First-principles data

aminated m-HfO₂(001) with 3.8 NH₂ and 3.8 OH per nm², all in bridging positions, recoil ejection of Hf(NH2) from the surface, kick along the outward normal to the group Hf(NH2) as a whole with ligands that it shared with its neighbours, which has 5 Hf-O and 1 N-Hf bonds to the surface and whose Hf lies 2.15 Å below the highest atom, 1.06 nm² cell at 0 K, one trajectory after a recoil of 14.65 eV, the departing fragment being the kicked atoms with any ligands that hung on them, less any that have broken away | r2SCAN molecular dynamics (remark: may be off, as the trajectory didn't conserve energy well) | inward force on the departing fragment at 14.8 fs 5.93 eV/Å | inward force on the departing fragment at 29.8 fs 4.93 eV/Å | inward force on the departing fragment at 46.3 fs 4.65 eV/Å | inward force on the departing fragment at 65.8 fs 4.79 eV/Å | inward force on the departing fragment at 92.8 fs 3.79 eV/Å | inward force on the departing fragment at 128.8 fs 2.71 eV/Å
(101̄0) surface of β-phase Si₃N₄, originally clean, then O-substituted (2 N replaced by 3 O, 3.0 per nm²), recoil ejection of SiO from the surface, kick along the outward normal to the group SiO as a whole with ligands that it shared with its neighbours, which has 2 Si-N, 1 Si-O and 1 O-Si bonds to the surface and whose Si lies 0.88 Å below the highest atom, 1.32 nm² cell at 0 K, one trajectory after a recoil of 13.9 eV, the departing fragment being the kicked atoms with any ligands that hung on them, less any that have broken away | r2SCAN molecular dynamics | inward force on the departing fragment at 7.15 fs 9.31 eV/Å | inward force on the departing fragment at 15.75 fs 7.56 eV/Å | inward force on the departing fragment at 27.02 fs 5.05 eV/Å | inward force on the departing fragment at 43.82 fs -0.31 eV/Å | inward force on the departing fragment at 63.62 fs 1.71 eV/Å | inward force on the departing fragment at 86.82 fs -2.10 eV/Å